formula & space group & case & functional & remark & result \\
\hline
reaction GeH$_{2}$Cl$_{2}$(g) + e⁻ → GeH$_{2}$Cl⁻(g) + Cl(g) & - & - & B2GP-PLYP-D3(BJ)//ωB97X-D3(BJ) & not checked against measurements & minimum energy thermochemically required for the reaction at 0 K 1.81 eV \\
In$_{2}$O$_{3}$ with an amorphous structure & - & O atom (bonded to 3 In at 2.09 to 2.23 Å), quenched, defect-free, sample ID 1 & HSE06 on r2SCAN geometries & such values missed their lab check; a learned potential made the glass & ¹⁷O quadrupole coupling C_Q (eQV_zz/h) 2.32 MHz \\
gas-phase reaction PMe2I → PMe2 + I & - & - & a collision-limit estimate on r2SCAN-D4//PBE0-D3(BJ) & not checked against measurements & log10 k$_{∞}$ (s⁻¹), upper bound, 200 °C -7.6; log10 k$_{∞}$ (s⁻¹), upper bound, 300 °C -3.4; log10 k$_{∞}$ (s⁻¹), upper bound, 400 °C -0.5 \\
Au 6-atom cluster supported on TiN(111) with a complete O layer occupying the next layer of N sites & - & energetically preferred 3D or upright adsorption geometry & r2SCAN+rVV10 & an idealized termination & shortest Au-Au distance in the cluster 2.58 Å; shortest distance to a surface O atom 2.29 Å; Bader charge transfer from the cluster to the support (positive when the cluster loses electrons) 0.39 e; sum of the Hirshfeld spin moments of the cluster atoms 0.0 μB; energy to detach the cluster from the support with its shape held frozen (positive if bound) 1.41 eV \\
boron-assisted abstraction RhCl(CO)$_{2}$* + B* → Rh(CO)$_{2}$* + BCl* on Rh(111) precovered with 23.8 B per nm² & - & supercell area of 1.01 nm² & rev-vdW-DF2 & the layer has a lower arrangement that the search missed; the barrier may be too high, as the path starts above the reactants' lowest state; the surface itself rearranges; the layer rearranges into a lower form than its reference & Rh–Cl distance in the transition state, breaking bond 2.56 Å; Cl-B separation at the saddle point for the nascent bond 2.54 Å; modulus of the imaginary harmonic frequency of the transition structure on a rigid slab 120 cm^-1; net atomic Bader charges summed over the adsorbate in the transition state -0.09 e; E$_{ZPE}$(TS) − E$_{ZPE}$(IS) -0.01 eV \\
bare RuAl(110) & - & B atom (bonded to 4 H and B) of intact adsorbed B2H6, coverage 1.00 per nm² & r2SCAN+rVV10 & at best metastable, as a reacted form is lower & shortest B–H bond length 1.19 Å; distance from B to its farthest bonded H neighbor 1.31 Å; interatomic distance between bonded B atoms 1.74 Å; Δz above the uppermost heavy atom of the adsorbate-free surface 4.1 Å \\
monoclinic zirconium dioxide & P2$_{1}$/c, #14 & substitutional As impurity at the Zr site, charge -2, spin 1/2, about C1 symmetry, nucleus: O with 2 Zr at 1.97 to 1.98 Å, 2.61 Å from the atom with the most spin & r2SCAN on HSE06 geometries & this charge is never the stable one & quadrupolar coupling constant χ of oxygen-17 0.88 MHz; Voronoi atomic spin population ρ 0.038 electrons \\
P_Al substitutional defect at the coincidence-site interface of Al$_{3}$Sc(111) and TiN(111), the latter N-terminated & - & preferred site, area per solute 0.87 nm², surface cell ratio 1:4, relative rotation 0°, residual TiN strain -3.4% / -3.4% & r²SCAN & an idealized interface, with no sites tried inside the TiN & smallest P-Sc spacing around the P solute 2.66 Å; smallest P-Al spacing around the P solute 2.93 Å; Bader charge of the P solute -1.72 e; Voronoi volume of the P solute 17.1 Å3 \\
chlorine substituting for oxygen in amorphous indium gallium zinc oxide (In:Ga:Zn = 1:3:2) & - & nearest neighbors of the original O atom: Ga (1.85 Å), In (2.06 Å), In (2.12 Å), Zn (2.47 Å) & DD-PBE0 & a learned potential made the glass; not checked against measurements; one site in one model; includes a lasting rearrangement of the glass & (+/−) defect level below the bottom of the conduction band 0.58 eV \\
clean Si-Co-Si trilayer-terminated CoSi$_{2}$(111) & - & surface Si atom (bonded to 3 Co and 3 Si, and to C of the adsorbate; level with the adsorbate-free surface's top heavy atom) beside reacted AlMe2(OiPr) (split into C4H10AlO (on Co and Si) and CH3 (on Si)), θ = 0.91 nm⁻² & PBEsol ΔSCF on r2SCAN+rVV10 geometries & its lab check passed, but had no case like this; other products may be lower & BE(Si 2p3/2) relative to the Fermi edge with single-line experimental calibration 99.21 eV; Si 2p3/2 chemical shift referenced to the substrate's own Si 2p3/2 line -0.36 eV \\
CsCl-type MgTl & - & structure optimized with r2SCAN & r2SCAN + Boltzmann transport with a constant relaxation time & this method missed its lab check on Hall coefficients for a constant mean free path & initial slope dρ_H/dB of the ordinary Hall resistivity at 295 K (negative if electron-like) -0.428 ×10⁻¹⁰ m³/C \\
surface dissociation step CH$_{2}$CH* + * → C$_{2}$H$_{2}$* + H* on Al/Sc-terminated Al$_{3}$Sc(111) & - & - & harmonic transition-state theory on optB88-vdW//rev-vdW-DF2 & the same calculation in rev-vdW-DF2 missed its lab check on barriers & log₁₀ of the forward rate constant k$_{f}$ (s⁻¹) at 200 °C 9.1; log₁₀ of the forward rate constant k$_{f}$ (s⁻¹) at 300 °C 9.8; log₁₀ of the forward rate constant k$_{f}$ (s⁻¹) at 400 °C 10.3; log10(k$_{rev}$/s⁻¹) at 300 °C, per site at unit coverages 6.2 \\
pristine (0001) face of the α polymorph of Al$_{2}$O$_{3}$ & - & ordered monolayer of the sulfonic acid C6H6O3S (R-SO3H → RSO3* + H*, R = phenyl, H* on a surface anion), molecular coverage 5.11 nm⁻², 2 per periodic cell & optB88-vdW on rev-vdW-DF2 geometries & not checked against measurements; includes a rearrangement of the surface & energy of reaction per attached molecule starting from the unfunctionalised substrate and the gas (negative if downhill) -3.01 eV \\
ZrO$_{2}$ (polar orthorhombic Pca2₁) doped with Y on 6.25% of the cation sublattice and charge-balanced by vacancies on 1.56% of O sites & - & zero stress, single Zr$_{30}$Y$_{2}$O$_{63}$ SQS, single domain, axis 1 ∥ long axis, axis 3 ∥ P (fluorite reference) & r2SCAN+rVV10 & - & e33 (clamped-ion) 0.61 C m⁻²; internal-strain term of e33 -2.12 C m⁻²; frozen-ion elastic constant C33 416 GPa \\
one Ni atom on free-standing monolayer h-BN with a single B vacancy, at 4% biaxial tension & - & - & HSE06+rVV10 on r2SCAN+rVV10 geometries & not checked against measurements; assumes that the spin changes freely; leaving the opening costs more & permeation barrier across the sheet, referenced to the landing site 0.16 eV \\
amorphous 5:1:3 indium-gallium-zinc oxide & - & Zn atom (bonded to 4 O; 3.73 Å from the defect) at an O vacancy holding one H (charge +1; as H on metal; the missing O was bonded to 2 In, 1 Ga and 1 Zn; nearest metals In at 2.0 Å, In at 2.2 Å, Zn at 2.5 Å, Ga at 2.8 Å and Zn at 3.6 Å) & LAK on r2SCAN geometries & such values missed their lab check; a learned potential made the glass; the structure isn't a minimum in HSE06 & QCC C_Q for Zn-67 18.1 MHz \\